Simulation summary

1. VTi2Zr2N5 (R-3m), neutral vacancy on the vanadium sublattice, 40-atom cell, from the pure elements: r2SCAN+D3(BJ) (remark: doubtful) E_f 2.00 eV